r2SCAN run on zinc-blende InP (F-43m), Si on In's site next to a vacancy of P, charge 0, atom: Si with 3 P at 2.34 to 2.35 Å, part of the defect (remark: the vacancy's electrons may be shared out unevenly) finished: net Bader charge on Si in the ground state = 0.97 e
r2SCAN on r2SCAN+rVV10 geometries run on clean Si0.5Ge0.5(100)-p(2×2) with buckled dimers, surface Si atom (bonded to 3 Ge, and to C of the adsorbate; 0.4 Å below the adsorbate-free surface's top heavy atom) beside reacted ZnEt2 (split into C2H5Zn (on Ge) and C2H5 (on Si)), surface coverage 0.82 nm⁻² (remark: one random arrangement of the alloy; other products may be lower) finished: Si Bader charge (ground state) = 1.04 e, final-state Bader charge of Si, including the core-hole charge = -0.01 e
r2SCAN on r2SCAN+rVV10 geometries run on silicon (100) surface in the 2×1 reconstruction with one hydrogen atom bonded to each dimer atom, surface Si atom (bonded to H and 2 Si; level with the adsorbate-free surface's top heavy atom) beside adsorbed atomic F, surface coverage 0.85 nm⁻² (remark: a bond of the surface opens) finished: Si Bader charge (ground state) = 0.46 e, final-state Bader charge of Si, including the core-hole charge = -0.55 e, Si atomic spin moment (ground state) = 0.25 μB, spin moment on the silicon atom in the core-hole final state = 0.15 μB
r2SCAN run on 4H-SiC, Sc_Si-Cl_C complex, 4H polytype, +2 charge state, at the C site with 4 Si neighbors at 1.89 Å and the Si site with 4 C neighbors at 1.88–1.89 Å finished: Bader charge on a single Si atom at 4.5 Å from the defect centre = 2.74 e